Calculated properties

| Compound | Space group | System | Functional | Remark | Result |
|---|---|---|---|---|---|
| CdHgBr4 | P-4m2, No. 115 | under biaxial strain of -1% in the (001) plane | PBE+D3(BJ) | - | lattice parameter a 4.132 angstrom; lattice constant c 11.58 angstrom; mass per unit volume 5.311 g/cm3; mean nearest-neighbor separation 2.646 angstrom; shortest Hg nearest-neighbour distance 2.663 angstrom; distance from Hg to its farthest first-shell neighbor 2.663 angstrom |
| SnGeO4 | Pmn21 | +3% uniaxial strain along [100] | GGA-PBEsol | - | lattice parameter a 3.158 angstrom; lattice parameter b 9.132 angstrom; lattice constant c 4.531 angstrom; mass per unit volume 6.489 g/cm3; mean nearest-neighbor separation 1.941 angstrom; shortest Ge nearest-neighbour distance 1.861 angstrom |
| MgZn2O3 | Imm2, No. 44 | -1% uniaxial deformation along [010] | GGA-PBE | - | lattice parameter a 3.273 angstrom; lattice parameter b 9.701 angstrom; lattice constant c 4.637 angstrom; mass per unit volume 4.581 g/cm3; mean nearest-neighbor separation 1.988 angstrom; shortest Mg nearest-neighbour distance 1.979 angstrom |
| Ag3Cd | P63/mmc, No. 194 | -1% uniaxial deformation along [11-20] | GGA-PBEsol | - | lattice parameter a 5.811 angstrom; lattice constant c 4.762 angstrom; mass per unit volume 10.48 g/cm3; mean nearest-neighbor separation 2.862 angstrom; shortest Cd nearest-neighbour distance 2.872 angstrom; distance from Cd to its farthest first-shell neighbor 2.918 angstrom |
| NiPtAg2Cu4 | P4/mmm, No. 123 | under biaxial strain of -2.4% in the (001) plane | GGA-PBEsol | - | lattice parameter a 4.162 angstrom; lattice constant c 11.90 angstrom; mass per unit volume 11.66 g/cm3; mean nearest-neighbor separation 2.545 angstrom; shortest Pt nearest-neighbour distance 2.585 angstrom; distance from Pt to its farthest first-shell neighbor 3.122 angstrom |
| Ag3Cu2NiSn2 | Pmm2, No. 25 | under biaxial strain of -0.5% in the (010) plane | GGA-PBEsol | - | lattice parameter a 4.447 angstrom; lattice parameter b 5.677 angstrom; lattice constant c 4.993 angstrom; mass per unit volume 9.838 g/cm3; mean nearest-neighbor separation 2.698 angstrom; shortest Ni nearest-neighbour distance 2.641 angstrom |
| InAlGa2O6 | Cm, No. 8 | - | r²SCAN | - | lattice parameter a 11.38 angstrom; lattice parameter b 3.113 angstrom; lattice constant c 6.632 angstrom; mass per unit volume 5.611 g/cm3; mean nearest-neighbor separation 1.860 angstrom; β (conventional cell) 108.2 ° |
| Ti4FeS8 | C2/m, No. 12 | 2.5 GPa | r²SCAN | - | lattice parameter a 10.97 angstrom; lattice parameter b 6.743 angstrom; lattice constant c 7.943 angstrom; mass per unit volume 3.897 g/cm3; mean nearest-neighbor separation 2.333 angstrom; shortest Ti nearest-neighbour distance 2.367 angstrom |
| WMo3N4 | P2/m | - | GGA-PBE | - | lattice parameter a 4.950 angstrom; lattice parameter b 2.860 angstrom; lattice constant c 5.719 angstrom; mass per unit volume 10.82 g/cm3; mean nearest-neighbor separation 2.177 angstrom; β (conventional cell) 90.03 ° |
| ScGaN2 | Cm | -0.75% biaxial strain in the (001) plane | LDA | - | lattice parameter a 11.24 angstrom; lattice parameter b 3.329 angstrom; lattice constant c 7.719 angstrom; mass per unit volume 4.954 g/cm3; mean nearest-neighbor separation 1.962 angstrom; shortest Sc nearest-neighbour distance 2.021 angstrom |
| Mn2PdZn | P4/mmm, No. 123 | under biaxial strain of +1.2% in the (001) plane | GGA-PBE | not the ground state | lattice parameter a 3.159 angstrom; lattice constant c 5.922 angstrom; mass per unit volume 7.914 g/cm3; mean nearest-neighbor separation 2.672 angstrom; shortest Pd nearest-neighbour distance 2.695 angstrom; distance from Pd to its farthest first-shell neighbor 3.159 angstrom |
| Tl6MnGe2F18 | P-3m1, No. 164 | - | PBE+U | - | lattice parameter a 11.04 angstrom; lattice constant c 5.106 angstrom |